Calculations on Ti3Cr3Al2C4 (space group P3m1) with GGA-PBE yield a magnetization M of 0.3 μB/atom. Calculations on NbO₈RuV₂ (space group Cm) with GGA-PBE yield a magnetization M of 0.1 μB/atom. Calculations on L12 FeNi₃ (space group Pm-3m) with revTPSS yield a magnetization M of 1.2 μB/atom. As measured, FeNi3 (Pm-3m) has a saturation moment per atom of 1.2 μB (Cu3Au type, 0 K, ordered state). Calculations on Cd₂MnO₆Ti (space group P4/mmm) with PBE+U yield a magnetization M of 0.3 μB/atom. Calculations on V2WMoTe8 (space group P3m1) with GGA-PBE yield a magnetization M of 0.1 μB/atom. Calculations on Fe3CoMnNi (space group P4mm) (on the lattice of Fe3CoPdNi) with GGA-PBE yield a magnetization M of 2.0 μB/atom. Calculations on Fe₂GeNi₄Si (space group P4/mmm) (ε_biax = +2% in the (001) plane, all other strains zero) with DFT-LDA yield a magnetization M of 0.7 μB/atom. Calculations on CaMnSi (space group P4/nmm) with revPBE yield a magnetization M of 0.7 μB/atom. With GGA-PBE, we obtain for B₆Mn₈Sr₃ (space group Fmmm) a magnetization M of 1.0 μB/atom. Calculations on olivine LiFeAsO4 (space group Pnma) with DFT-LDA (remark: not the ground state) yield a magnetization M of 0.6 μB/atom. With GGA-PBEsol, we obtain for AgLi₃Ni₃O₈ (space group R-3m) (at 10 GPa) a magnetization M of 0.2 μB/atom. With r²SCAN, we obtain for Ba₃O₉TaTi₂ (space group P4/mmm) (-4.5% uniaxial deformation along [100]) a magnetization M of 0.1 μB/atom. Calculations on LiNiGeO4 (space group Cmcm) with r²SCAN yield a magnetization M of 0.1 μB/atom. With WC, we obtain for TaCo (space group P-6m2) a magnetization M of 0.4 μB/atom. With vdW-DF-cx, we obtain for CoCuNiSn (space group P2₁/m) a magnetization M of 0.3 μB/atom. Calculations on HfPtSe₆V (space group P3m1) (biaxially strained by +2% in the (11-20) plane) with GGA-PBE yield a magnetization M of 0.1 μB/atom.